Pb2Ag2ScCa in P-3m1 by HSE06 -> lowest optical phonon at the zone centre (negative if imaginary) 42.54 cm⁻¹
CrB-type yttrium monosilicide, uniaxially strained by +0.8% along [100] by PBEsol -> lowest optical phonon at the zone centre (negative if imaginary) 149.1 cm⁻¹
RhAgCdH6 in F-43m by PBEsol -> lowest optical phonon at the zone centre (negative if imaginary) -422.5 cm⁻¹, mean electronic relative permittivity 7.192, long-wavelength refractive index (mean over directions) 2.682, birefringence (extraordinary less ordinary index) 0.000
Sr2SiO4 in P21/m by HSE06 -> lowest optical phonon at the zone centre (negative if imaginary) -33.17 cm⁻¹
BiMgO3 in R-3, under biaxial strain of +2% in the (10-10) plane by r2SCAN -> lowest optical phonon at the zone centre (negative if imaginary) 93.79 cm⁻¹
Zn3Cd3S2Se4 in P3m1, uniaxially strained by -1.6% along [1-100] by Stillinger-Weber (force field) -> lowest optical phonon at the zone centre (negative if imaginary) 36.45 cm⁻¹
SrBa2O3 in Immm, uniaxially strained by +3% along [010] by r2SCAN -> lowest optical phonon at the zone centre (negative if imaginary) -65.79 cm⁻¹, mean electronic relative permittivity 3.778, long-wavelength refractive index (mean over directions) 1.944
SnBaN2 in P4/nmm by SevenNet-0 (machine-learned potential) -> lowest optical phonon at the zone centre (negative if imaginary) 67.85 cm⁻¹